(2×2) adatom and rest-atom reconstruction of bare Si(111), C atom (in C2H5S; bonded to 2 H, C and S) of reacted EtSH (split into C2H5S (on Si) and H (on Si)), at a coverage of 0.65/nm² by r2SCAN ΔSCF on r2SCAN+rVV10 geometries (remark: not checked against measurements; the real surface's full reconstruction is left out; other products may be lower) => core-level C 1s binding-energy shift (relative to C bonded to 2 H, C and S in gaseous EtSH) -1.64 eV, initial-state part of the C 1s shift (relative to C bonded to 2 H, C and S in gaseous EtSH) 0.31 eV, final-state (screening) part of the C 1s shift (relative to C bonded to 2 H, C and S in gaseous EtSH) -1.95 eV
amorphous ZrSiO4, reaction Zr-O + NH3 → Zr-NH2 + H-O of one molecule with one Zr-O bond, at one 2.19 Å bond picked as typical, with the attacked Zr bonded to 7 O, and the leaving O to 1 Si and 2 Zr at angles of 102° and 105° to the bond by r2SCAN on r2SCAN+rVV10 geometries (remark: barely checked against measurements; a learned potential made the glass; other bonds change too; probably about 0.2 eV too low, to judge by coupled cluster on molecules; the search is unsure in glasses with a metal; leaves out any barrier to the bond's final parting; includes a lasting rearrangement of the glass) => transition-state energy (relative to the free gas and the empty glass) 2.12 eV
a-In–Ga–Zn–O with cation ratio In:Ga:Zn = 1:4:1, O atom (bonded to 1 In and 3 Ga; 3.05 Å from the defect) at interstitial H (charge -1; as a hydroxyl; nearest metals Ga at 2.4 Å, Ga at 2.6 Å, Zn at 2.7 Å, Ga at 2.8 Å and In at 3.0 Å) by HSE06 on r2SCAN geometries (remark: such values missed their lab check; a learned potential made the glass; it may ionize in a larger cell; metals trap two of the electrons, and in HSE06 such forms are almost never as stable as charge +1) => quadrupole coupling C_Q of ¹⁷O 3.14 MHz
gas-phase reaction Ru(C2H5)Cp(CO)2 + SiCl(OSiH3)3 → Ru(C2H5)Cl(CO)2 + Si(OSiH3)3(cyclo[CHCHCHCHCH]), second reactant: a molecular model of a chloride; surface modeled: silica by r2SCAN-D4//ωB97X-D3(BJ) (remark: not checked against measurements) => reaction enthalpy at 298 K 157.3 kJ/mol
h-boron nitride, O_{N}–O_{N} center, at the measured lattice, charge 0, atom: O with 2 B at 1.38 Å, part of the defect by r2SCAN ΔSCF (remark: such values missed their lab check) => core-level O 1s binding-energy shift (relative to O on N's site at charge +1) -3.76 eV, initial-state part of the O 1s shift (relative to O on N's site at charge +1) -3.95 eV, final-state (screening) part of the O 1s shift (relative to O on N's site at charge +1) 0.19 eV
baddeleyite (zirconium dioxide), Ge_{Zr}, isotropic average, with 1e20 neutral defects per cm³ by HSE06 (partly with r2SCAN force constants) + T-matrix and Boltzmann transport (remark: the same calculation in r2SCAN missed its lab check; the host's anharmonic force constants fit less well than usual) => reduction of the lattice thermal conductivity at 300 K 13 %, added thermal resistivity at 300 K 15 m K/kW
hydroxylated α-Al2O3(0001), with 15.3 bridging OH per nm², C atom (bonded to 3 H and O; one of 4 alike) of intact adsorbed Ti(OMe)4, coverage 0.73 per nm² by HSE06 ΔSCF on r2SCAN+rVV10 geometries (remark: its lab check passed, but had no case like this) => core-level C 1s binding energy (from the vacuum level of the adsorbate-free surface, calibrated to one measured line) 291.07 eV
the reactant complex of the gas-phase abstraction Ni(EtCp)2 + F → Ni(cyclo[C(CHCH3)CHCHCHCH])(EtCp) + HF, doublet by ωB97X-D3(BJ) => C-H distance (bond that the reaction breaks) 1.10 Å, C-H Mayer bond order (bond that the reaction breaks) 0.92, F-H distance (bond that the reaction forms) 2.90 Å, F-H Mayer bond order (bond that the reaction forms) 0.00
polar orthorhombic (Pca21) Hf0.5Zr0.5O2 with Be on 3.12% of the cation sites and compensating vacancies on 1.56% of the O sites, (001) film at +2% biaxial strain, one quasi-random Zr16Hf15BeO63 cell by r2SCAN+rVV10 => mean polar displacement of the anions from their fluorite sites 0.213 Å
PtSi (platinum silicide) (Pnma), MnP-type, b < a < c, (010)[100] shear, all other stress components relaxed by r2SCAN (remark: in r2SCAN the structure is unstable, or nearly so, even before it's strained) => distance between the Pt-Si neighbours that the load stretches most (at 17.5% shear strain) 3.135 Å, distance between the Pt-Si neighbours that the load stretches most (at 21% shear strain) 3.242 Å, distance between the Pt-Si neighbours that the load stretches most (at 24.5% shear strain) 3.348 Å, distance between the Pt-Si neighbours that the load stretches most (at 28% shear strain) 3.454 Å, distance between the Pt-Si neighbours that the load stretches most (at 29.8% shear strain) 3.513 Å
O vacancy near the amorphous La2O3/amorphous HfO2 interface, site in the amorphous HfO2 film, 5.2 Å off interface 2, CN = 3 (Hf) by HSE06 (remark: one site in one model; shallow levels aren't counted; includes a wider rearrangement of the stack; a lower structure may be missing) => stable charge with the Fermi level at the VBM of amorphous La2O3 2 e, stable charge with the Fermi level at the CBM of amorphous La2O3 -2 e
VN (vanadium nitride) (P-6m2), vacancy-mediated migration of Pd, occupying the V lattice site, associated with a missing V atom by r2SCAN (remark: this method missed its lab check; a structure wasn't relaxed in its final electronic state) => activation energy of diffusion at a fixed vacancy concentration 2.28 eV
polar orthorhombic (Pca21) Hf0.5Zr0.5O2 with Ba on 3.12% of the cation sites and compensating vacancies on 1.56% of the O sites, (001) film at 0% biaxial strain, one quasi-random Zr16Hf15BaO63 cell, uniform polarization reversal through the tetragonal structure by HSE06 on r2SCAN+rVV10 geometries (remark: not checked against measurements; the tetragonal structure is no minimum here, so the path may pass by others) => switching barrier 61.5 meV per formula unit
HfCp(NMe2)3 adsorbed on aminated monoclinic HfO2(001), with 3.8 bridging NH2 and 3.8 bridging OH per nm², molecular adsorbate, areal density 0.95 nm⁻² by r2SCAN+rVV10 (remark: the surface is metastable, as it has a lower form) => shortest hydrogen bond (N-H···N, from the surface's H to the acceptor) 2.31 Å, largest change in Hf-C bond length on adsorption -0.044 Å, largest change in Hf-N bond length on adsorption 0.021 Å
PbZrO3 (Pbam), Sn on Pb's site, on the 4g site with 4 O neighbours at a mean 2.50 Å by DD-RSH-CAM => distance from the Sn atom to its nearest neighbour, O (charge -4) 2.39 Å, displacement of the Sn atom from the lattice site (charge -4) 0.66 Å
H-passivated Ge(001)-(2×1), neutral Pb atom on Ge's site, surface supercell of 1.28 nm² by rev-vdW-DF2//r2SCAN+rVV10 (remark: r2SCAN+rVV10 missed its lab check) => segregation energy from the ninth atomic layer to the top atomic layer (negative if favourable) -0.07 eV, segregation energy from the ninth atomic layer to the second atomic layer (negative if favourable) -0.17 eV, segregation energy from the ninth atomic layer to the third atomic layer (between the dimer rows) (negative if favourable) -0.24 eV, segregation energy from the ninth atomic layer to the third atomic layer (under a dimer row) (negative if favourable) 0.08 eV, segregation energy from the ninth atomic layer to the fourth atomic layer (between the dimer rows) (negative if favourable) -0.16 eV, segregation energy from the ninth atomic layer to the fourth atomic layer (under a dimer row) (negative if favourable) 0.14 eV
single Hf atom adsorbed on clean AlN(10-10) by transition-state theory on PBEsol with r2SCAN+rVV10's prefactor (remark: the same calculation in r2SCAN+rVV10 missed its lab check on barriers; the adatom is metastable, as it's lower once it enters or rearranges the surface) => rate per path of hopping in the second easiest direction (25 °C) 6.1e-47 s⁻¹, rate per path of hopping in the second easiest direction (100 °C) 5.4e-35 s⁻¹, rate per path of hopping in the second easiest direction (250 °C) 2.3e-21 s⁻¹, rate per path of hopping in the second easiest direction (400 °C) 8.2e-14 s⁻¹
cubic boron arsenide (F-43m), Mo_{i}, N_defect = 1E+20 cm-3, zero defect charge by HSE06 (partly with r2SCAN force constants) + T-matrix and Boltzmann transport (remark: the same calculation in r2SCAN missed its lab check; from a small supercell, whose images affect the defect strongly) => reduction of the lattice thermal conductivity at 300 K 94 %, added thermal resistivity at 300 K 10 m K/kW
amorphous indium-zinc oxide (1:1 In:Zn), Zn atom (bonded to 4 O; 2.31 Å from the defect) at interstitial H (charge +1; as a hydroxyl; nearest metals Zn at 2.3 Å, Zn at 2.3 Å, Zn at 2.6 Å, Zn at 2.9 Å and In at 3.0 Å) by HSE06 on r2SCAN geometries (remark: such values missed their lab check; a learned potential made the glass) => quadrupole coupling C_Q of ⁶⁷Zn -21.0 MHz
amorphous gallium-zinc oxide (1:5 Ga:Zn), Zn atom (bonded to 4 O; 3.79 Å from the defect) at an O vacancy (charge +2; the missing O was bonded to 4 Zn; nearest metals Zn at 2.1 Å, Zn at 2.4 Å, Zn at 2.6 Å, Zn at 3.0 Å and Ga at 3.2 Å) by r2SCAN (remark: not checked against measurements; a learned potential made the glass; includes a lasting rearrangement of the glass; without the cell's charged background, about 0.2 eV higher per unit of positive charge; with the core hole its sign may differ) => initial-state Zn 1s binding-energy shift (relative to its element's mean in the defect-free film) -0.14 eV, initial-state Zn 1s binding-energy shift (relative to the same atom without the defect) -0.01 eV
a-In–Ga–Zn–O with cation ratio In:Ga:Zn = 5:1:6, O atom (bonded to 1 In and 2 Zn at 1.90 to 2.09 Å), pristine, quenched model 6 by r2SCAN (remark: such values missed their lab check; a learned potential made the glass) => quadrupole coupling C_Q of ¹⁷O -3.18 MHz, field-gradient asymmetry η 0.73
gaseous Ru(NH2)3, name: triamidoruthenium by binary-encounter-Bethe (BEB) theory on Hartree-Fock orbitals with an ωB97M-V threshold (remark: not checked against measurements) => total electron-impact ionization cross section at 10 eV 0.321 Å², total electron-impact ionization cross section at 12 eV 1.14 Å², total electron-impact ionization cross section at 15 eV 2.69 Å²
wurtzite beryllium oxide, Va_{O}, net magnetization 1 μB (q = +1), 0 μB (q = 0) by HSE06 (remark: such values missed their lab check) => emission width at 0 K (electron capture at charge +1) 0.92 eV, emission width at 0 K (hole capture at charge 0) 0.97 eV
Si2N2O (Cmc21), C on N's site next to P on Si's site, charge +1, C1 symmetry, atom: the defect's C, with 1 P and 2 Si as neighbours by PBEsol at r2SCAN's lattice => single-atom (Einstein) wavenumber (stiffest axis, with all other atoms held) 943 cm-1